| compound | symmetry | functional | result | measured |
|---|---|---|---|---|
| rhombohedral Ca$_{2}$BN$_{2}$(N$_{3}$) | R-3m | r2SCAN | magnetization M 0.00 μB/atom | - |
| monoclinic La$_{2}$CuGaO$_{6}$ | C2/m | r2SCAN | magnetization M 0.00 μB/atom | - |
| α-iron disilicide | - | r2SCAN | elastic shear modulus 140 GPa; elastic modulus 340 GPa | FeSi2 (Cmce): Young's modulus = 205 GPa |
| tetragonal Na$_{3}$Mn$_{4}$AgBi$_{4}$ | I4mm | r2SCAN+rVV10 | magnetization M 0.00 μB/atom | - |
| orthorhombic La$_{2}$GdAu$_{3}$In$_{3}$ | Amm2 | r2SCAN | bulk modulus 81 GPa | - |
| monoclinic La$_{3}$SiTe$_{6}$ | P2/m | r2SCAN | calculated E$_{g}$^dir 1.46 eV | - |
| rhombohedral (H$_{3}$O)$_{2}$NaAl$_{3}$F$_{12}$ | R-3m | DD-r2SCANH | offset of the lowest direct gap above the band gap computed with DD-r²SCANH 0.04 eV | - |
| Rb2Tl8S5 | P1 | r2SCAN+rVV10 | elastic shear modulus 11 GPa; elastic modulus 28 GPa | - |
| orthorhombic Sr$_{2}$HfReO$_{6}$ | Pmc2$_{1}$ | r2SCAN | largest atom-resolved magnetic moment 1.21 Bohr magnetons; J$_{s}$ 0.00 T; energy advantage of parallel spin alignment over the best alternative arrangement -438 meV per magnetic atom | - |
| Mg5Be2B12 | P2/m | PBE | bulk modulus 141 GPa | - |
| cubic cesium sodium yttrium fluoride | Fm-3m | PBE | bulk modulus 31 GPa | - |
| Fe3O4F | P-1 | r2SCAN+U | density ρ 4.57 g/cm^3; E$_{hull}$ (compound itself excluded from the hull) 65 meV atom⁻¹ | - |